Calculated properties

compound  symmetry  method  theoretical band gap [eV]
monoclinic Br$_{2}$Ce$_{2}$O$_{17}$Te$_{7}$  P2/c, monoclinic  DFT-HSE06  2.4